Relaxed structures from a DFT study of the reaction Co(C5H5)(CO)* → Co(C5H5)* + CO* (further dissociation; following CoCp(CO)2 → Co(C5H5)(CO)* + CO*; the grafted Co is bonded to three Pt of the surface) on bare Pt(111)

They can include metastable forms and reference structures, such as a clean host or a free molecule. Learned potentials proposed many of the starting structures, and made any amorphous part.

A slab (C7CoH5O2Pt64, net moment 2.5 μB), relaxed in r2SCAN+rVV10 with the first 32 atoms held:
79
Lattice="11.1024 0 0 -5.5512 9.615 0 0 0 25" pbc="T T F"
Pt 0 1.603 6
Pt 2.776 1.603 6
Pt 5.551 1.603 6
Pt 8.327 1.603 6
Pt -1.388 4.006 6
Pt 1.388 4.006 6
Pt 4.163 4.006 6
Pt 6.939 4.006 6
Pt -2.776 6.41 6
Pt 0 6.41 6
Pt 2.776 6.41 6
Pt 5.551 6.41 6
Pt -4.163 8.814 6
Pt -1.388 8.814 6
Pt 1.388 8.814 6
Pt 4.163 8.814 6
Pt 1.388 0.801 8.266
Pt 4.163 0.801 8.266
Pt 6.939 0.801 8.266
Pt 9.715 0.801 8.266
Pt 0 3.205 8.266
Pt 2.776 3.205 8.266
Pt 5.551 3.205 8.266
Pt 8.327 3.205 8.266
Pt -1.388 5.609 8.266
Pt 1.388 5.609 8.266
Pt 4.163 5.609 8.266
Pt 6.939 5.609 8.266
Pt -2.776 8.012 8.266
Pt 0 8.012 8.266
Pt 2.776 8.012 8.266
Pt 5.551 8.012 8.266
Pt 5.543 0.041 10.536
Pt 8.314 0.003 10.498
Pt 1.377 2.403 10.501
Pt 4.163 2.398 10.522
Pt 9.701 2.4 10.502
Pt -0.026 4.81 10.497
Pt 2.762 4.805 10.491
Pt -1.42 7.207 10.501
Pt 1.371 7.227 10.486
Pt 4.177 7.187 10.546
Pt 6.913 7.198 10.544
Pt -2.791 9.607 10.503
Pt 5.541 9.611 10.512
Pt 6.918 2.435 10.555
Pt 5.55 4.81 10.574
Pt 8.28 4.784 10.561
Pt -0.018 1.602 12.798
Pt 2.725 1.594 12.788
Pt 8.354 1.583 12.787
Pt -1.382 3.998 12.79
Pt 1.344 4.001 12.789
Pt 4.054 4.008 12.766
Pt -2.745 6.42 12.784
Pt -0.021 6.419 12.775
Pt 2.686 6.414 12.775
Pt -4.176 8.828 12.804
Pt -1.401 8.827 12.782
Pt 1.364 8.809 12.792
Pt 4.117 8.84 12.785
Pt 5.525 1.581 12.932
Pt 5.446 6.446 12.943
Pt 6.948 4.003 13.06
C 6.104 2.768 14.404
Co 7.114 6.062 14.894
C 5.258 6.241 14.912
H -1.121 6.021 15.316
O 6.031 2.734 15.574
O 4.346 6.256 15.647
C -2.078 6.059 15.818
H -2.486 8.255 15.934
H 8.53 3.897 16.105
C -2.79 7.245 16.166
C -2.833 4.933 16.257
C 7.116 6.853 16.807
C 7.084 5.415 16.858
H 6.341 7.512 17.165
H 6.283 4.812 17.254

A slab (C7CoH5O2Pt64, net moment 1.6 μB), relaxed in r2SCAN+rVV10 with the first 32 atoms held:
79
Lattice="11.1024 0 0 -5.5512 9.615 0 0 0 25" pbc="T T F"
Pt 0 1.603 6
Pt 2.776 1.603 6
Pt 5.551 1.603 6
Pt 8.327 1.603 6
Pt -1.388 4.006 6
Pt 1.388 4.006 6
Pt 4.163 4.006 6
Pt 6.939 4.006 6
Pt -2.776 6.41 6
Pt 0 6.41 6
Pt 2.776 6.41 6
Pt 5.551 6.41 6
Pt -4.163 8.814 6
Pt -1.388 8.814 6
Pt 1.388 8.814 6
Pt 4.163 8.814 6
Pt 1.388 0.801 8.266
Pt 4.163 0.801 8.266
Pt 6.939 0.801 8.266
Pt 9.715 0.801 8.266
Pt 0 3.205 8.266
Pt 2.776 3.205 8.266
Pt 5.551 3.205 8.266
Pt 8.327 3.205 8.266
Pt -1.388 5.609 8.266
Pt 1.388 5.609 8.266
Pt 4.163 5.609 8.266
Pt 6.939 5.609 8.266
Pt -2.776 8.012 8.266
Pt 0 8.012 8.266
Pt 2.776 8.012 8.266
Pt 5.551 8.012 8.266
Pt 2.772 0.005 10.507
Pt 5.542 0.025 10.528
Pt 8.321 0.009 10.525
Pt 11.101 -0.001 10.5
Pt 1.39 2.398 10.507
Pt 6.937 2.399 10.534
Pt 9.684 2.397 10.544
Pt -2.771 4.811 10.516
Pt 0 4.799 10.515
Pt 2.792 4.787 10.528
Pt 5.547 4.808 10.534
Pt -1.395 7.216 10.515
Pt 1.378 7.205 10.495
Pt 4.168 7.202 10.525
Pt 6.918 7.188 10.545
Pt 4.197 2.423 10.585
Pt 0.002 1.593 12.79
Pt 2.79 1.61 12.803
Pt -1.362 3.981 12.837
Pt 1.388 3.981 12.797
Pt 6.983 4.032 12.765
Pt -2.783 6.444 12.837
Pt 0.009 6.415 12.836
Pt 2.723 6.428 12.781
Pt -4.17 8.819 12.79
Pt -1.408 8.827 12.797
Pt 1.378 8.759 12.779
Pt 4.169 8.817 12.785
Pt 8.347 1.601 12.944
Pt 5.561 6.428 12.945
Pt 5.548 1.599 12.969
Pt 4.157 4.004 12.965
C 6.956 1.498 14.378
C 4.756 5.282 14.374
Co -1.392 5.606 14.67
O 4.732 5.314 15.546
O 6.976 1.468 15.55
H -1.833 3.315 16.231
H 7.397 5.249 16.209
C -1.646 4.376 16.304
H 0.587 4.505 16.299
C -0.368 5.006 16.345
C -2.639 5.4 16.292
C -1.974 6.66 16.333
H 0.205 7.169 16.346
H -2.451 7.627 16.279
C -0.57 6.418 16.366

A slab (C7CoH5O2Pt64, net moment 1.6 μB), relaxed in r2SCAN+rVV10 with the first 32 atoms held:
79
Lattice="11.1024 0 0 -5.5512 9.615 0 0 0 25" pbc="T T F"
Pt 0 1.603 6
Pt 2.776 1.603 6
Pt 5.551 1.603 6
Pt 8.327 1.603 6
Pt -1.388 4.006 6
Pt 1.388 4.006 6
Pt 4.163 4.006 6
Pt 6.939 4.006 6
Pt -2.776 6.41 6
Pt 0 6.41 6
Pt 2.776 6.41 6
Pt 5.551 6.41 6
Pt -4.163 8.814 6
Pt -1.388 8.814 6
Pt 1.388 8.814 6
Pt 4.163 8.814 6
Pt 1.388 0.801 8.266
Pt 4.163 0.801 8.266
Pt 6.939 0.801 8.266
Pt 9.715 0.801 8.266
Pt 0 3.205 8.266
Pt 2.776 3.205 8.266
Pt 5.551 3.205 8.266
Pt 8.327 3.205 8.266
Pt -1.388 5.609 8.266
Pt 1.388 5.609 8.266
Pt 4.163 5.609 8.266
Pt 6.939 5.609 8.266
Pt -2.776 8.012 8.266
Pt 0 8.012 8.266
Pt 2.776 8.012 8.266
Pt 5.551 8.012 8.266
Pt 2.771 0.005 10.506
Pt 5.541 0.025 10.528
Pt 8.321 0.01 10.525
Pt 11.101 -0.001 10.5
Pt 1.39 2.397 10.507
Pt 6.937 2.4 10.534
Pt 9.683 2.397 10.545
Pt -2.771 4.811 10.516
Pt 0 4.799 10.515
Pt 2.792 4.788 10.529
Pt 5.547 4.809 10.535
Pt -1.395 7.216 10.515
Pt 1.379 7.205 10.496
Pt 4.167 7.202 10.525
Pt 6.917 7.188 10.544
Pt 4.197 2.424 10.584
Pt 0.001 1.594 12.791
Pt 2.79 1.611 12.802
Pt -1.361 3.983 12.837
Pt 1.388 3.981 12.797
Pt 6.983 4.033 12.765
Pt -2.784 6.446 12.837
Pt 0.008 6.414 12.838
Pt 2.724 6.428 12.785
Pt -4.17 8.82 12.79
Pt -1.408 8.826 12.797
Pt 1.377 8.758 12.78
Pt 4.169 8.819 12.785
Pt 8.347 1.603 12.946
Pt 5.562 6.43 12.944
Pt 5.547 1.599 12.967
Pt 4.158 4.004 12.967
C 6.954 1.497 14.377
C 4.734 5.299 14.373
Co -1.397 5.604 14.669
O 6.967 1.47 15.55
O 4.694 5.342 15.544
H 7.978 4.03 16.206
H -3.44 6.704 16.242
H -0.49 3.499 16.265
C -0.938 4.479 16.325
C -2.334 4.762 16.292
H 0.834 5.846 16.328
C -2.5 6.178 16.31
C -1.204 6.77 16.347
H -0.987 7.827 16.302
C -0.238 5.721 16.358

A slab (C7CoH5O2Pt64, net moment 1.5 μB), relaxed in r2SCAN+rVV10 with the first 32 atoms held:
79
Lattice="11.1024 0 0 -5.5512 9.615 0 0 0 25" pbc="T T F"
Pt 0 1.603 6
Pt 2.776 1.603 6
Pt 5.551 1.603 6
Pt 8.327 1.603 6
Pt -1.388 4.006 6
Pt 1.388 4.006 6
Pt 4.163 4.006 6
Pt 6.939 4.006 6
Pt -2.776 6.41 6
Pt 0 6.41 6
Pt 2.776 6.41 6
Pt 5.551 6.41 6
Pt -4.163 8.814 6
Pt -1.388 8.814 6
Pt 1.388 8.814 6
Pt 4.163 8.814 6
Pt 1.388 0.801 8.266
Pt 4.163 0.801 8.266
Pt 6.939 0.801 8.266
Pt 9.715 0.801 8.266
Pt 0 3.205 8.266
Pt 2.776 3.205 8.266
Pt 5.551 3.205 8.266
Pt 8.327 3.205 8.266
Pt -1.388 5.609 8.266
Pt 1.388 5.609 8.266
Pt 4.163 5.609 8.266
Pt 6.939 5.609 8.266
Pt -2.776 8.012 8.266
Pt 0 8.012 8.266
Pt 2.776 8.012 8.266
Pt 5.551 8.012 8.266
Pt 2.775 0.003 10.506
Pt 5.551 0.02 10.524
Pt 8.321 0.011 10.525
Pt 11.1 0.001 10.5
Pt 1.389 2.4 10.506
Pt 9.681 2.398 10.544
Pt -0.003 4.797 10.515
Pt 2.794 4.786 10.524
Pt 5.55 4.806 10.539
Pt 8.315 4.801 10.54
Pt -1.388 7.21 10.511
Pt 1.379 7.206 10.496
Pt 4.17 7.2 10.52
Pt 6.933 7.197 10.529
Pt 4.196 2.405 10.568
Pt 6.936 2.415 10.555
Pt -0.005 1.602 12.787
Pt 2.779 1.608 12.802
Pt -1.368 3.989 12.833
Pt 1.402 3.989 12.801
Pt 0.014 6.41 12.839
Pt 2.74 6.421 12.778
Pt -2.764 6.463 12.825
Pt -4.171 8.83 12.792
Pt -1.408 8.829 12.796
Pt 1.383 8.754 12.789
Pt 4.171 8.808 12.786
Pt 5.538 1.577 12.95
Pt 8.344 1.613 12.936
Pt 4.132 4.012 12.932
Pt 6.943 4.063 12.893
Pt 5.54 6.455 12.911
C 5.524 4.846 14.228
C 6.951 1.41 14.356
Co -1.403 5.602 14.671
O 5.561 4.839 15.413
O 6.953 1.343 15.527
H 8.056 3.973 16.236
H -0.385 3.552 16.266
C -0.874 4.512 16.326
C -2.283 4.734 16.309
C -0.228 5.783 16.339
H 0.837 5.954 16.291
C -2.508 6.141 16.316
H -3.472 6.622 16.251
C -1.238 6.79 16.332
H -1.068 7.855 16.273

A slab (C7CoH5O2Pt64, net moment 0.7 μB), relaxed in r2SCAN+rVV10 with the first 32 atoms held:
79
Lattice="11.1024 0 0 -5.5512 9.615 0 0 0 25" pbc="T T F"
Pt 0 1.602 6
Pt 2.776 1.602 6
Pt 5.551 1.602 6
Pt 8.327 1.602 6
Pt -1.388 4.006 6
Pt 1.388 4.006 6
Pt 4.163 4.006 6
Pt 6.939 4.006 6
Pt -2.776 6.41 6
Pt 0 6.41 6
Pt 2.776 6.41 6
Pt 5.551 6.41 6
Pt -4.163 8.814 6
Pt -1.388 8.814 6
Pt 1.388 8.814 6
Pt 4.163 8.814 6
Pt 1.388 0.801 8.266
Pt 4.163 0.801 8.266
Pt 6.939 0.801 8.266
Pt 9.715 0.801 8.266
Pt 0 3.205 8.266
Pt 2.776 3.205 8.266
Pt 5.551 3.205 8.266
Pt 8.327 3.205 8.266
Pt -1.388 5.609 8.266
Pt 1.388 5.609 8.266
Pt 4.163 5.609 8.266
Pt 6.939 5.609 8.266
Pt -2.776 8.012 8.266
Pt 0 8.012 8.266
Pt 2.776 8.012 8.266
Pt 5.551 8.012 8.266
Pt 2.784 0.004 10.508
Pt 5.555 0.037 10.537
Pt 1.395 2.404 10.5
Pt 6.933 2.409 10.531
Pt 9.713 2.401 10.502
Pt -0.011 4.81 10.498
Pt 2.783 4.805 10.523
Pt 8.294 4.794 10.549
Pt -1.381 7.214 10.508
Pt 1.413 7.198 10.537
Pt 4.159 7.191 10.54
Pt 6.94 7.206 10.505
Pt -5.542 9.606 10.511
Pt 2.777 9.61 10.497
Pt 4.18 2.433 10.576
Pt 5.551 4.801 10.567
Pt 0.002 1.601 12.797
Pt 2.761 1.586 12.792
Pt 8.378 1.565 12.783
Pt -1.372 3.999 12.794
Pt 1.33 3.976 12.78
Pt -2.727 6.386 12.815
Pt -0.008 6.415 12.798
Pt 5.596 6.451 12.812
Pt -1.361 8.828 12.795
Pt 1.398 8.796 12.796
Pt 4.164 8.829 12.785
Pt -4.148 8.853 12.812
Pt 4.093 4.019 12.932
Pt 6.981 3.984 12.948
Pt 5.559 1.584 12.962
Pt 2.749 6.426 12.954
C 6.202 2.835 14.381
C 3.484 5.256 14.384
Co -4.067 7.26 14.658
O 6.188 2.851 15.555
O 3.525 5.256 15.556
H -2.046 8.427 16.159
H -4.489 9.553 16.178
H 6.102 5.227 16.326
H -2.36 5.753 16.26
C 6.554 6.207 16.345
C -3.151 6.486 16.312
C 5.857 7.452 16.317
H 4.785 7.569 16.269
C -2.984 7.902 16.263
C -4.279 8.498 16.269
